First-principles data

Within HSE06-D3(BJ)//r2SCAN+rVV10, the reaction Cl* + Hf(NEtMe)4 → NEtMe* + HfCl(NEtMe)3 (Hf(NEtMe)4 = tetrakis(ethylmethylamido)hafnium) on 2×1-reconstructed Si(100) with both atoms of each dimer terminated by one Cl apiece (cell footprint 1.18 nm²) (remark: r2SCAN+rVV10 missed its lab check on barriers; a lower path may exist) is found to have a transition-state energy (relative to the separated reactants) of 0.62 eV.
Within optB88-vdW//r2SCAN+rVV10, the reaction aniline → NHPh* + H* (by N-H scission, with the H going to the surface's N) on clean distorted cubic-phase TaN(100) (cell footprint 1.54 nm²) (remark: r2SCAN+rVV10 missed its lab check on barriers; a structure isn't fully relaxed; its electronic state is in doubt; the ideal slab's distortion is peculiar to this cell) is found to have an activation barrier (from the adsorbed state) of 1.26 eV and a transition-state energy (relative to the separated reactants) of -0.88 eV.
Within r2SCAN+rVV10, H2O adsorbed on a full inhibitor layer of CF3COOH (bound by CF3COOH + OH* → C2O2F3* + H2O; 4.2 per nm²) on amorphous HfO₂ with 6.7 OH per 100 Å² of surface (cell footprint 1.19 nm²) (remark: one patch of a glass that a learned potential made) is found to have a harmonic entropy of adsorption (250 °C, 1 bar) of -155 J/(mol K).
Within rev-vdW-DF2//r2SCAN+rVV10, the reaction [C6H6N]* + ZnEt2 → Et* + [C6H6N]ZnEt (ZnEt2 = diethylzinc) at a full inhibitor layer of aniline (bound by aniline + OH* → C6H6N* + H2O; 4.5 per nm²) on amorphous Al₂O₃ with 7.2 OH per 100 Å² of surface (cell footprint 1.11 nm²) (remark: not checked against measurements; a higher saddle may lie on the way; one patch of a glass that a learned potential made; the slab has a lower form) is found to have a transition-state energy (relative to the separated reactants) of 2.32 eV and an activation barrier (from the adsorbed state) of 2.72 eV.
MoCl5 adsorbed on a full inhibitor layer of butanethiol (bound by BuSH → C4H9S* + ½ H2; 5.3 per nm²), less one molecule per cell, on W(110), with half a layer of O in threefold hollows (2×1) (1.70 nm² cell, gas at 10 Pa) was studied in transition-state theory on rev-vdW-DF2//r2SCAN+rVV10 (remark: not checked against measurements; each molecule is taken to wait as the bound ion; the adsorbed precursor is ionized, so this holds only at about one per cell; the reference layer relaxed to a lower form; with estimated vibrations), where its log10 of the equilibrium fractional coverage by the intact molecule, ignoring reactions (400 °C) equals -3.4.
Within r2SCAN+rVV10, the reaction Ru(acac)2(CO)2 → RuC12H14O6* (in which the surface's Si-N bond parts; Ru(acac)2(CO)2 = bis(acetylacetonato)dicarbonylruthenium) on a-Si₃N₄ with an areal density of 4.3 per nm² for NH₂ and 4.3 per nm² for NH (cell footprint 2.33 nm²) (remark: its edge-sharing tetrahedra may be unusually reactive; one patch of a glass that a learned potential made; the slab has a lower form) is found to have a length of the new O-Si bond in the product of 1.61 Å and a length of the new C-N bond in the product of 1.32 Å.
Within r2SCAN+rVV10, tricarbonyl(2,3-dimethylbutadiene)ruthenium adsorbed on amorphous Si2N2O with 1.7 NH2, 3.4 OH and 3.4 NH per nm² (1.18 nm² cell) (remark: one patch of a glass that a learned potential made; the slab has a lower form) is found to have a change in the cell's dipole moment on adsorption (positive if its positive end points outward) of 0.15 e Å, a zero-point correction to the adsorption energy of 0.03 eV and a harmonic entropy of adsorption (250 °C, 1 bar) of -206 J/(mol K).
Within HSE06-D3(BJ)//r2SCAN+rVV10, the reaction Ru(CO)3(chd·H)* + H2 → RuH(CO)3(chd·H)* + H* (with that H on an atom that held the fragment) on amorphous TiO2 with 4.1 OH per nm², carrying the product of O-H* + Ru(chd)(CO)3 → O-Ru(CO)3(chd·H)* (cell footprint 1.46 nm²) (remark: not checked against measurements; one patch of a glass that a learned potential made) is found to have a reaction energy (from the separated reactants to the adsorbed products) of -0.03 eV.
Within transition-state theory on r2SCAN+rVV10, the reaction [C7H5O2]* + MoCl5 → Cl* + [C7H5O2]MoCl4 at a full inhibitor layer of benzoic acid (bound by PhCOOH + OH* → C7H5O2* + H2O; 3.4 per nm²) on amorphous SiO₂ with 4.1 OH per 100 Å² of surface (1.45 nm² periodic slab, gas held at 10 Pa) (remark: not checked against measurements; one patch of a glass that a learned potential made; the slab has a lower form; with estimated vibrations) is found to have a Arrhenius activation energy of the reaction from the adsorbed state (400 °C) of 2.15 eV, a log10 of the prefactor of the reaction from the adsorbed state in s⁻¹ (400 °C) of 12.2, a log10 of the rate constant of the reaction from the adsorbed state in s⁻¹ (400 °C) of -3.9, a log10 of the reverse rate constant in s⁻¹ (400 °C) of -5.9, a Arrhenius activation energy of desorption of the gaseous product (400 °C) of 0.90 eV and a log10 of the prefactor of desorption of the gaseous product in s⁻¹ (400 °C) of 18.6.
The reaction Cl* + SiH3Cl → H* + SiH2Cl2 on chlorine-passivated Si₀.₅Ge₀.₅(100)-(2×1) surface with a single Cl on every dimer atom (1.22 nm² periodic slab, gas held at 10 Pa) was studied in transition-state theory on HSE06-D3(BJ)//r2SCAN+rVV10 (remark: r2SCAN+rVV10 missed its lab check on sticking probabilities; one random arrangement of the alloy), where its log10 of the net rate per site in s⁻¹, ignoring competing reactions (150 °C) equals -13.9, its log10 of the net rate per site in s⁻¹, ignoring competing reactions (250 °C) equals -11.2, its log10 of the net rate per site in s⁻¹, ignoring competing reactions (350 °C) equals -9.3 and its log10 of the net rate per site in s⁻¹, ignoring competing reactions (450 °C) equals -7.9.
The reaction O-[C6H11]* + HfCl4 → O-HfCl3* + [C6H11]Cl at a full inhibitor layer of 3-hexyne (bound by hexyne + H* → C6H11*; 2.7 per nm²) on OH-terminated a-WO₃ (4.1 OH/nm²) as a model for tungsten native oxide (cell footprint 1.46 nm²) was studied in rev-vdW-DF2//r2SCAN+rVV10 (remark: not checked against measurements; from a constrained structure, not a true saddle; one patch of a glass that a learned potential made), where its transition-state energy (relative to the separated reactants) equals 1.53 eV and its activation barrier (from the adsorbed state) equals 1.86 eV.
Within transition-state theory on optB88-vdW//r2SCAN+rVV10, the reaction C6H9* + H2 → BuCCH + H* at a full inhibitor layer of 1-hexyne (bound by BuCCH → C6H9* + ½ H2; 5.6 per nm²) on bare TiN(100) surface (1.78 nm² periodic slab, gas held at 10 Pa) (remark: r2SCAN+rVV10 missed its lab check on layers' densities and losses; may be too slow, as its settled product isn't used) is found to have a Arrhenius activation energy of the reaction from the adsorbed state (250 °C) of 0.59 eV, a log10 of the rate constant of the reaction from the adsorbed state in s⁻¹ (250 °C) of 6.4, a log10 of the reverse rate constant in s⁻¹ (250 °C) of 11.7, a Arrhenius activation energy of desorption of the gaseous product (250 °C) of 1.51 eV, a log10 of the rate constant of desorption of the gaseous product in s⁻¹ (250 °C) of 3.9 and a log10 of the reaction probability per collision (250 °C) of -14.3.
The reaction Hf(MeCp)2Me2 → Hf(MeCp)2Me* + Me* (Hf(MeCp)2Me2 = dimethylbis(methylcyclopentadienyl)hafnium) on bare C54-TiSi₂(001) slab (cell footprint 1.57 nm²) was studied in rev-vdW-DF2//r2SCAN+rVV10 (remark: not checked against measurements; its electronic state is in doubt; other bonds change too; the slab has a lower form), where its reaction energy (from the separated reactants to the adsorbed products) equals -1.90 eV.
MoO2Cl2 adsorbed on a full inhibitor layer of 1-octanethiol (bound by OctSH → C8H17S* + ½ H2; 5.9 per nm²), less one molecule per cell, on bare Mo(110) (1.54 nm² cell) was studied in r2SCAN+rVV10 (remark: not checked against measurements; it binds more strongly between the inhibitors; the adsorbed precursor has a lower state, perhaps behind a barrier; the reference layer relaxed to a lower form), where its molecular adsorption energy (negative if bound) equals -0.81 eV.
The reaction Ru(tmm)(CO)3 → Ru(tmm)(CO)2* + CO* (Ru(tmm)(CO)3 = tricarbonyl(trimethylenemethane)ruthenium) at a full inhibitor layer of FC6H4NH2 (bound by FC6H4NH2 → C6H5NF* + ½ H2; 2.5 per nm²), less one molecule per cell, on pristine Ru(0001) (cell footprint 1.57 nm²) was studied in optB88-vdW//r2SCAN+rVV10 (remark: not checked against measurements; the top may be a constrained point on the way into the layer), where its transition-state energy (relative to the separated reactants) equals -0.19 eV and its shift of the transition-state energy by the inhibitor (inhibited less uninhibited surface, each at its best site) equals 2.96 eV.
Within r2SCAN+rVV10, MoO2Cl2 adsorbed on a full inhibitor layer of aniline (bound by aniline → C6H6N* + ½ H2; 3.4 per nm²) on bare WC(0001) with an outermost W layer (cell footprint 0.88 nm²) (remark: not checked against measurements; the layer has a lower form) is found to have a molecular adsorption energy (negative if bound) of -1.30 eV.